With r2SCAN+rVV10, we obtain for MoOCl4 adsorbed on methylated amorphous SiO2 as a model for SiOCH, with 2.8 Si–CH3 nm⁻² and 1.4 OH nm⁻² (1.45 nm² cell) (remark: one patch of a glass that a learned potential made; the slab may have a lower form) a change in surface dipole moment per simulation cell upon adsorption (positive when its positive end faces outward) of -0.39 e Å, a ZPE correction to the adsorption energy of 0.03 eV and an entropy change on adsorption (harmonic approximation, 250 °C, 1 bar) of -182 J/(mol K).

Calculations on trimethylaluminium adsorbed on bare Cu(111) surface (0.88 nm² cell) with r2SCAN+rVV10 yield a change in surface dipole moment per simulation cell upon adsorption (positive when its positive end faces outward) of 0.19 e Å, an adsorbate-induced work function shift of -0.39 eV, a ZPE correction to the adsorption energy of 0.01 eV and an entropy change on adsorption (harmonic approximation, 250 °C, 1 bar) of -169 J/(mol K).

With r2SCAN+rVV10, we obtain for methanethiol adsorbed on amorphous HfO2 with 6.7×10¹⁴ OH/cm² (1.19 nm² cell) (remark: one patch of a glass that a learned potential made) a change in surface dipole moment per simulation cell upon adsorption (positive when its positive end faces outward) of 0.07 e Å, a ZPE correction to the adsorption energy of 0.05 eV and an entropy change on adsorption (harmonic approximation, 250 °C, 1 bar) of -155 J/(mol K).

With r2SCAN+rVV10, we obtain for H2 adsorbed on a full inhibitor layer of ethanol (bound by EtOH + OH* → C2H5O* + H2O; 5.4 per nm²) on amorphous Al2O3 with 7.2×10¹⁴ OH/cm² (1.11 nm² cell) (remark: one patch of a glass that a learned potential made; the reference surface relaxed to a lower form; the slab has a lower form) a change in surface dipole moment per simulation cell upon adsorption (positive when its positive end faces outward) of -0.01 e Å, a ZPE correction to the adsorption energy of 0.09 eV and an entropy change on adsorption (harmonic approximation, 250 °C, 1 bar) of -95 J/(mol K).

With r2SCAN+rVV10, we obtain for dicarbonyl(cyclopentadienyl)(ethyl)ruthenium adsorbed on bare W(110) surface (1.13 nm² cell) a change in surface dipole moment per simulation cell upon adsorption (positive when its positive end faces outward) of 0.70 e Å, an adsorbate-induced work function shift of -1.14 eV, a ZPE correction to the adsorption energy of -0.09 eV and an entropy change on adsorption (harmonic approximation, 250 °C, 1 bar) of -249 J/(mol K).

Calculations on trimethoxy(propyl)silane adsorbed on a-Si3N4 with 4.3 NH2/nm² and 4.3 NH/nm² (1.16 nm² cell) with r2SCAN+rVV10 (remark: one patch of a glass that a learned potential made; the slab has a lower form) yield a change in surface dipole moment per simulation cell upon adsorption (positive when its positive end faces outward) of 0.18 e Å, a ZPE correction to the adsorption energy of 0.06 eV and an entropy change on adsorption (harmonic approximation, 250 °C, 1 bar) of -221 J/(mol K).

Calculations on Mo(CO)6 adsorbed on 2×1 reconstruction of Si(100) with one OH and one H coadsorbed on each dimer and OH at the same end of every dimer in a row (1.18 nm² cell) with r2SCAN+rVV10 yield a change in surface dipole moment per simulation cell upon adsorption (positive when its positive end faces outward) of 0.00 e Å, a ZPE correction to the adsorption energy of 0.02 eV and an entropy change on adsorption (harmonic approximation, 250 °C, 1 bar) of -173 J/(mol K).

Calculations on H2 adsorbed on a full inhibitor layer of bis(dimethylamino)dimethylsilane (bound by SiMe2(NMe2)2 → SiC6H17N2* + ½ H2; 1.9 per nm²) on bare Ru(0001) (1.57 nm² cell) with r2SCAN+rVV10 (remark: the reference surface relaxed to a lower form) yield a change in surface dipole moment per simulation cell upon adsorption (positive when its positive end faces outward) of 0.01 e Å, an adsorbate-induced work function shift of -0.01 eV, a ZPE correction to the adsorption energy of 0.07 eV and an entropy change on adsorption (harmonic approximation, 250 °C, 1 bar) of -89 J/(mol K).